Simulation summary

Li5CSe2 in C2/m, #12 by HSE06 → computed minimum direct energy gap 3.59 eV
K3CoO4 in I-42m by r2SCAN → heat of formation -1.35 eV atom⁻¹
KIr4O8 in I4/m by PBE → magnetic moment per atom 0.00 μB/atom
Co2Fe2As3S5 in P1 by r2SCAN → incompressibility 139 GPa
Na7LiGe2O8 in P1 by r2SCAN → computed bandgap energy 3.61 eV
Cs3Bi2Cl9 (cesium bismuth chloride) in P-3m1, #164 by r2SCAN+rVV10 → theoretical density 4.08 g cm⁻³, E_coh 3.17 eV atom⁻¹; vs measured: Cs3Bi2Cl9 (Pnma): density 3.848 g/cm³ (298 K)
CoLi4O2F3 in R-3m, #166, NM calculation by r2SCAN+rVV10 → heat of formation -2.63 eV atom⁻¹
2H-WTe2 in P63/mmc, #194 by r2SCAN+D4 → volume 25.9 Å³ per atom